{"compound": "O vacancy at the 180° domain wall on (100) in polar orthorhombic (Pca2₁) HfO₂", "system": "with the tetragonal pattern reversed and the polar layers in register, charge +2, defect at (0.25, 0.25, 0.25) of the non-polar parent's cell, 4-fold O site, one defect per 51 Å² of wall, wall moving with oxygen crossing the cation plane", "method": "PBEsol on r2SCAN+rVV10 geometries", "remark": "not checked against measurements", "total barrier to moving the same area of domain wall with no defect present [eV]": 0.103}
{"compound": "HfO₂ (polar orthorhombic, Pca2_1) co-doped with Y on 3.12% and Sc on 3.12% of cation sites, with charge-compensating vacancies on 1.56% of the O sublattice", "system": "zero stress, single Hf₃₀YScO₆₃ SQS, single domain, axis 1 ∥ long axis, axis 3 ∥ P (fluorite reference)", "method": "r2SCAN", "remark": "not checked against measurements", "elastic constant C44 [GPa]": 90, "elastic constant C55 [GPa]": 84, "elastic constant C66 [GPa]": 123}
{"compound": "CHCHCHO(ads) → CCHCHO(ads) + H(ads) on the Cu(111) surface", "method": "rev-vdW-DF2", "remark": "this method missed its lab check", "intrinsic activation energy of the surface step, from the adsorbed reactant [eV]": 0.99}
{"compound": "TiB", "space_group": "Pnma", "method": "rev-vdW-DF2", "remark": "not checked against measurements", "enthalpy of formation at 298 K (harmonic approximation) [eV/atom]": -0.864}
{"compound": "a-Ga₂O₃", "system": "H that isn't a hydroxyl's at an O vacancy holding one H (charge 0; with one electron trapped on metals)", "method": "r2SCAN", "remark": "not checked against measurements; a learned potential made the glass; such forms are almost never the stable ones; some sites may ionize in a larger cell", "site-averaged isotropic hyperfine constant of ¹H (23 sites) [MHz]": 77, "isotropic part of the hydrogen-1 hyperfine tensor (lowest of 23 sites) [MHz]": -35, "maximum isotropic ¹H hyperfine coupling constant over 23 sites [MHz]": 319, "spread (1 s.d.) of the isotropic hyperfine constant a_iso of ¹H among 23 sites [MHz]": 91, "isotropic ¹H hyperfine coupling (mean over the 7 sites where it's bonded to 1 Ga) [MHz]": 119, "isotropic ¹H hyperfine coupling (mean over the 13 sites where it's bonded to 2 Ga) [MHz]": 50}
{"compound": "α-cristobalite SiO₂(101) surface with 4.9 single silanol groups per nm²", "system": "band of the symmetric Si-Cl stretch of Cl bonded to Si (mixed with the skeletal bend at Si bonded to C, two Cl and O; one mode per cell) at the reacting site after the step O-H* + Si(nPr)Cl3 → O-Si(nPr)Cl2* + HCl, 1.6 nm² per periodic cell", "method": "rev-vdW-DF2", "remark": "the product may have lower forms", "average bond length for the stretching mode [Å]": 2.066}
{"compound": "In-Ga-Zn oxide (amorphous, 2:1:2 metal atomic ratio)", "system": "In atom (neighbours O at 2.06, 2.16, 2.17, 2.26, 2.32 and 2.55 Å; nearest metal Zn at 3.23 Å; 5.55 Å from the defect) at an O vacancy (charge +1; the missing O was bonded to 1 In, 1 Ga and 1 Zn; nearest metals In at 2.1 Å, Zn at 2.2 Å, Ga at 2.5 Å, Zn at 3.4 Å and Zn at 3.5 Å)", "method": "HSE06 on r2SCAN geometries", "remark": "not checked against measurements; a learned potential made the glass; it may ionize in a larger cell; this method's Ga and In couplings were 30 to 70% too small in two measured radicals; the isotropic part lacks core polarization; this form is never the stable one in HSE06", "¹¹⁵In isotropic hyperfine coupling constant [MHz]": 106, "A_min(¹¹⁵In) (hyperfine principal value of smallest magnitude) [MHz]": 104, "principal hyperfine parameter A_ii of ¹¹⁵In (second largest in magnitude) [MHz]": 104, "¹¹⁵In hyperfine coupling tensor principal component (largest in magnitude) [MHz]": 110}
{"compound": "the gas-phase dissociation GeMe(OH)2⁺ → Ge(OH)2 + CH3⁺", "method": "ωB97M-V//ωB97X-D3(BJ)", "remark": "not checked against measurements", "fragmentation energy at 0 K [eV]": 3.76}